Computed values

formula; case; theory; remark; carbon-hydrogen distance in the activated complex (bond being broken) [Å]; magnitude of the TS imaginary frequency with the slab atoms held fixed [1/cm]; net adsorbate charge at the transition state from Bader analysis [e]; ΔE_ZPE‡ for the forward reaction [eV]
H-transfer step from adsorbed CH2CCHC to the Ir(100) surface, CH2CCHC* → CHCCHC* + H*; -; rev-vdW-DF2; -; 1.46; 712; -0.60; -0.11
cleavage of hydrogen from surface-bound CH3CCHC(CH2)O, with CH2CCHC(CH2)O and H both staying adsorbed, on NiAl(100) terminated by aluminum; -; rev-vdW-DF2; -; 1.49; 1034; -2.77; -0.15
CH3N(CH3)CH2C(CH3)O(ads) → CH3N(CH3)CH2C(CH2)O(ads) + H(ads) on NiSi(010) (Ni/Si termination, b < a < c); -; rev-vdW-DF2; -; 1.71; 696; -1.50; -0.16
the reaction CHCCCHCHO* → CHCCCHCO* + H* on Rh(100); -; rev-vdW-DF2; -; 1.39; 441; -0.86; -0.16
reaction RuCp2* → Ru(cyclo[CCHCHCHCH])(Cp)* + H* on Al/Ru-terminated RuAl(110); -; rev-vdW-DF2; -; 1.47; 657; -0.25; -0.14
reaction Ru(C6H6)(tmm)* → Ru(cyclo[CCHCHCHCHCH])(tmm)* + H* on Ru(0001) precovered with 7.5 CO per nm²; 1.59 nm² cell, tmm: trimethylenemethane; rev-vdW-DF2; -; 1.59; 795; 0.13; -0.15
the reaction CCHCHO* → CCHCO* + H* on Pt(111); -; rev-vdW-DF2; -; 1.50; 641; -0.17; -0.16
reaction Co(Me-amd)2* → Co(CH3NC(CH3)NCH2)(Me-amd)* + H* on Co/Si-terminated CoSi(100) precovered with 3.8 I per nm²; 1.56 nm² cell, Me-amd: N,N'-dimethylacetamidinate; rev-vdW-DF2; "the barrier may be far too high, as the path may not begin at the reactant's lowest pose; the search may have missed a lower arrangement of the layer"; 1.72; 603; -0.44; -0.22